Computed values

r2SCAN+rVV10 run on amorphous GeSe network, reaction Ge-Ge + H2 → Ge-H + H-Ge of one molecule with one Ge-Ge bond, final state, representative 2.72 Å Ge–Ge bond, attacked Ge with 2 Se + 1 Ge neighbours, leaving Ge with 2 Se + 2 Ge neighbours at 114°, 115°, 127° to the bond (remark: a learned potential made the glass) finished: Bader charge on the attacked Ge atom = 0.74 e, AIM charge on the departing germanium atom = 0.79 e, net Bader charge on the reacting molecule's attacking H = -0.37 e, AIM charge on the hydrogen atom being transferred = -0.31 e